Formula, System, Method, Remark, Result
tetragonal germanium oxide, Ag at the Ge position, DD-RSH-CAM, this charge state isn't settled, "shortest Ag–O bond length, q = +1 1.94 Å; Ag dopant offset from the lattice site at q = +1 0.00 Å; shortest Ag–O bond length, q = 0 1.94 Å; Ag dopant offset from the lattice site at q = 0 0.00 Å; shortest Ag–O bond length, q = -1 2.04 Å; Ag dopant offset from the lattice site at q = -1 0.00 Å"
wurtzite beryllia, interstitial Ag, DD-RSH-CAM, the guest may have taken a host atom's site, "shortest Ag–O bond length, q = 0 2.02 Å; shortest Ag–O bond length, q = -1 2.02 Å"